We ran PBEsol on La2MnCoSi6 (Amm2) (-2.25% biaxial strain in the (001) plane, other dimensions held) and found that its lowest zone-center optical phonon frequency (negative if imaginary) is 114.8 cm⁻¹.
We ran rVV10 on β-gold monoselenide ([001] axis strained uniaxially by +1.5%) (remark: without LO-TO splitting) and found that its highest-frequency Γ mode without LO–TO splitting is 207 cm⁻¹.